DFT results

Crystal  Symmetry  Functional  Enthalpy of formation [eV/atom]
IrSe$_{2}$ (iridium diselenide)  #136  LDA  -0.08
Al$_{2}$C$_{2}$TiW$_{3}$  #156  PET-OMat-S (machine-learned potential)  -0.26
TiTaAl2  P4/mmm  PET-OMAD-S (machine-learned potential)  -0.32
GaInN$_{2}$  #115  MS2  -0.15
Li2CuPb  F-43m  rVV10  -0.18
N$_{4}$TiZr$_{3}$  #123  PBE  -1.71
Mo$_{2}$TaTi  #10  r2SCAN  -0.08
HfNRu  #156  r2SCAN  -0.55